Hf3NbO8 (Pm-3m), +3% biaxial strain in the (001) plane, other dimensions held
functional: r²SCAN
nearest-neighbor distance averaged over all atoms: 2.216 Å
minimum first-shell distance around Hf: 2.216 Å
longest center-to-vertex distance in the Hf coordination polyhedron: 2.220 Å

orthorhombic WCo7 (Pmm2, orthorhombic), +1.5% equibiaxial strain in (100), other strain components zero
functional: GGA-PBE
nearest-neighbor distance averaged over all atoms: 2.501 Å
minimum first-shell distance around Co: 2.470 Å
longest center-to-vertex distance in the Co coordination polyhedron: 2.674 Å

Ta3Al3C5 (P63/mmc), on the lattice of Zr3Al3C5
functional: GGA-PBE
nearest-neighbor distance averaged over all atoms: 2.141 Å
average nearest-neighbor distance at the 6-coordinate Ta site: 2.361 Å

tetragonal Ba2HfReO6 (P4/mmm, tetragonal), +2.25% [110]/[001] shear strain
functional: GGA-PBE
nearest-neighbor distance averaged over all atoms: 2.219 Å
minimum first-shell distance around O: 2.053 Å
longest center-to-vertex distance in the O coordination polyhedron: 2.122 Å

InGaS2, 2D slab, -3% in-plane biaxial strain
functional: GGA-PBEsol
nearest-neighbor distance averaged over all atoms: 2.399 Å
distance between the outermost atomic planes: 5.028 Å
minimum first-shell distance around S: 2.336 Å
longest center-to-vertex distance in the S coordination polyhedron: 2.462 Å

NbWReS6, 2D slab, +3.6% in-plane biaxial strain
functional: r²SCAN
nearest-neighbor distance averaged over all atoms: 2.430 Å
distance between the outermost atomic planes: 3.110 Å
minimum first-shell distance around S: 2.403 Å
longest center-to-vertex distance in the S coordination polyhedron: 2.484 Å

orthorhombic Pb2SbVO6 (Amm2, orthorhombic), +2.25% equibiaxial strain in (100), other strain components zero
functional: GGA-PBE
nearest-neighbor distance averaged over all atoms: 1.937 Å
minimum first-shell distance around V: 1.701 Å
longest center-to-vertex distance in the V coordination polyhedron: 1.770 Å

hexagonal ZrNiAl (P-62m, hexagonal), -4.5% equibiaxial strain in (0001), other strain components zero
functional: GGA-PBEsol
nearest-neighbor distance averaged over all atoms: 2.484 Å
minimum first-shell distance around Ni: 2.370 Å
longest center-to-vertex distance in the Ni coordination polyhedron: 2.625 Å

BiSbSe3, 2D slab
functional: DFT-LDA
nearest-neighbor distance averaged over all atoms: 2.812 Å
distance between the outermost atomic planes: 6.917 Å
unit cell dimension a: 4.024 Å
b: 6.987 Å
average distance from the Se site to the atoms in its nearest-neighbour shell: 2.896 Å

hexagonal Li3As (P63/mmc, hexagonal)
functional: GGA-PBEsol
remark: doubtful
nearest-neighbor distance averaged over all atoms: 2.545 Å

monoclinic HfZr4NbN6 (Cm, monoclinic), +3% equibiaxial strain in (001), other strain components zero
functional: r²SCAN
nearest-neighbor distance averaged over all atoms: 2.264 Å
minimum first-shell distance around Nb: 2.277 Å
longest center-to-vertex distance in the Nb coordination polyhedron: 2.339 Å

WSSe, 2D slab, -2% in-plane biaxial strain
functional: GGA-PBE
nearest-neighbor distance averaged over all atoms: 2.452 Å
distance between the outermost atomic planes: 3.301 Å
minimum first-shell distance around W: 2.413 Å
longest center-to-vertex distance in the W coordination polyhedron: 2.531 Å